When H3 O4 P1 in R3 is calculated with hybrid DFT (HSE06), the calculated E_gap is 8.1 eV.

When Ag1 Ga1 O8 S2 in C2/m is calculated with r2SCAN+rVV10, the E_f is -1.5 eV atom⁻¹.

When La5 Si3 in P63/mcm is calculated with DFT (r2SCAN), the net spin moment is 0.3 Bohr magnetons per atom.

When scheelite-type EuMoO4 is calculated with r2SCAN+U+rVV10, the mass per unit volume is 6.42 g/cm^3, the E_hull (compound itself excluded from the hull) is -52 meV atom⁻¹ and the DOS(E_F) is 0.58 per eV per atom.

We ran r2SCAN+U+rVV10 on the (001) surface plane of n = 2 Ruddlesden–Popper Sr3Ti2O7 and found that its surface energy γ is 0.9 J/m2.

When monoclinic GaAlO3 in C2/m is calculated with DFT (r2SCAN), the mass per unit volume is 4.89 g/cm^3, the E_hull (compound itself excluded from the hull) is 2 meV atom⁻¹ and the cohesive energy (E_coh) is 5.69 eV atom⁻¹.

We ran r2SCAN+rVV10 on zinc-blende BePo and found that its E_f is -0.1 eV atom⁻¹.

When Au1 Gd1 Te2 in P-421m is calculated with DFT (r2SCAN), the mass per unit volume is 8.59 g/cm^3, the E_hull (compound itself excluded from the hull) is 59 meV atom⁻¹ and the cohesive energy (E_coh) is 4.00 eV atom⁻¹.

When the (11-1) surface plane of lithiowodginite (LiTa3O8) is calculated with DFT (r2SCAN), the surface energy γ is 1.2 J/m2.

We ran HSE06 with spin-orbit coupling on Bi2 In2 La1 in Cmcm and found that its calculated E_gap is 0.0 eV.

We ran PBEsol+DMFT at 600 K with a fixed double counting, paramagnetic on Al4 Fe1 Mn3 in I4/mmm (double counting: fixed, bands: pbesol, kelvin: 600) and found that its DMFT spectral gap in the paramagnetic state is 0.0 eV, its maximum persistent local magnetic moment along one axis in the paramagnetic state (DMFT) is 2.65 Bohr magnetons and its maximum instantaneous local moment along a single axis (DMFT) is 3.01 Bohr magnetons.

When Al2 S2 Te1 in Cc is calculated with DD-r2SCANH with spin-orbit coupling, the DD-r²SCANH direct–fundamental gap difference E_g,dir − E_g is 0.06 eV.

When kotoite-type Mg3(BO3)2 is calculated with the RPA on formation and cohesion (on r2SCAN's orbitals), the RPA cohesive energy is 5.68 eV atom⁻¹ and the ACFDT-RPA formation energy is -2.95 eV atom⁻¹.

We ran r2SCAN+rVV10 on chalcopyrite CuInS2 in I-42d and found that its structural energy difference, α-NaFeO2-type minus given structure is 147 meV atom⁻¹.

When the (001) surface plane of O2 Te1 Y2 in I4/mmm is calculated with DFT (r2SCAN), the VBM depth below vacuum is 6.2 eV.

When As3 Ba3 In1 in Pnma is calculated with a photovoltaic cell's simulation (drift-diffusion, with HSE06's gap and AMSET on r2SCAN's bands), the PV cell efficiency (lamp illumination) is 2.36 %, the fill factor under lamp illumination is 43 %, the short-circuit current per unit incident power under lamp illumination is 395 mA/W and the open-circuit photovoltage under lamp light is 0.14 V.

When Al1 In1 Sc2 in Fm-3m is calculated with DFT (r2SCAN), the E_f is -0.5 eV atom⁻¹.

We ran DFT (r2SCAN) on the (100) surface plane of Cu1 La4 Li1 O8 in Cmmm and found that its surface energy γ is 1.1 J/m2.

We ran r2SCAN+rVV10 on the (011) surface of S2N2 in P21/c and found that its VBM depth below vacuum is 6.6 eV.

We ran r2SCAN+U+rVV10 on FeOBr in Pmmn and found that its shear elastic modulus is 27 GPa and its Young's modulus E is 67 GPa.

We ran DFT (r2SCAN) on C1 Ga1 Ti1 V1 in P63mc and found that its bulk modulus B is 172 GPa.

When Sr2BN2F in Pnma is calculated with DFT (r2SCAN), the mass per unit volume is 3.94 g/cm^3, the E_hull (compound itself excluded from the hull) is -18 meV atom⁻¹ and the cohesive energy (E_coh) is 5.42 eV atom⁻¹. As measured, Sr2BN2F (orthorhombic) has a density of 3.933 g/cm³ (X-ray density).

We ran DFT (r2SCAN) on Au1 Mo1 Ti2 in P4/mmm and found that its average volume per atom is 16 Å^3/atom.

When Ba2 Ni1 O6 W1 in Fm-3m is calculated with DFT (r2SCAN), the E_f is -2.6 eV atom⁻¹.

We ran DFT (r2SCAN) on B6 Ta3 Ti2 in Amm2 and found that its bulk modulus B is 276 GPa.

We ran DFT (r2SCAN) on Au2 Br1 Rb3 in I4/mmm and found that its shear elastic modulus is 6 GPa and its Young's modulus E is 15 GPa.

We ran DFT (r2SCAN) on Fe1 P1 Sc1 in Pnma and found that its bulk modulus B is 133 GPa.

When Gd3YO6 in Ia-3 is calculated with DFT (r2SCAN), the average volume per atom is 16 Å^3/atom.

When La2SbTe3 in P4/nmm is calculated with r2SCAN+rVV10, the mass per unit volume is 6.87 g/cm^3, the E_hull (compound itself excluded from the hull) is 8 meV atom⁻¹, the cohesive energy (E_coh) is 4.67 eV atom⁻¹ and the DOS(E_F) is 0.16 per eV per atom.

We ran DFT (r2SCAN) on the (01-18) surface plane of Cu3 Ir1 in R-3m and found that its surface energy γ is 1.7 J/m2.

We ran r2SCAN+rVV10 on Al2 Bi1 P1 in I-42d and found that its bulk modulus B is 66 GPa.

When the (40-1) surface plane of Fe6 Ga1 in C2/m is calculated with DFT (r2SCAN), the surface energy γ is 2.3 J/m2.